| crystal | system | method | remark | result |
|---|---|---|---|---|
| Ga on Si's site near the interface of amorphous SiO2 on amorphous InGaZnO4 | 0.1 Å into the amorphous SiO2 from interface 1, at a site bonded to 4 O | TASK | one site in one model; the same calculation in HSE06 missed its lab check | (0/-1) charge transition level above the VBM of amorphous InGaZnO$_{4}$ 0.13 eV |
| substitutional N on an O site with added H near the amorphous Al$_{2}$O$_{3}$/amorphous InGaZnO$_{4}$ interface | 0.2 Å into the amorphous InGaZnO4 from interface 1 | TASK | one site in one model; a metastable level in HSE06; the passivant doesn't stay bonded at the defect; includes a wider rearrangement of the stack; the same calculation in HSE06 missed its lab check | (+2/+1) charge transition level above the VBM of amorphous InGaZnO$_{4}$ 1.02 eV |
| interstitial O near the interface of amorphous HfO2 on amorphous InGaZnO4 | 0.8 Å into the amorphous InGaZnO4 from interface 2, bonded to 1 Hf + 1 In + 1 O at charge +1, bonded to 1 Ga + 2 Hf at charge -2 | r2SCAN meta-GGA | one site in one model; the glass itself may hold the carrier; the same calculation in HSE06 missed its lab check | (+1/0) charge transition level above the VBM of amorphous InGaZnO$_{4}$ 0.72 eV |